Computed values

Formula  Symmetry  Case  Method  Remark  Result
wurtzite aluminum nitride  P6_3mc, No. 186  Tc_Al, charge -2, spin 2, about Cs symmetry, nucleus: Tc with 4 N at 2.13 to 2.28 Å, part of the defect and with the most spin  PBEsol on HSE06 geometries  transition-metal guests' couplings missed their lab check; the orbital term is left out, and may be large  ⁹⁹Tc Fermi contact coupling -47.2 MHz; technetium-99 anisotropic hyperfine coupling b (A∥ = a + 2b) 23.7 MHz
missing oxygen atom in amorphous In-Sn oxide with an In-to-Sn atomic ratio of 9:1  -  17 potential electron traps sampled, Fermi level at the conduction band bottom  HSE06 (relaxed in HSE06)  a learned potential made the glass; not checked against measurements  percentage of sites with q = +2 as the lowest-energy charge state 100 %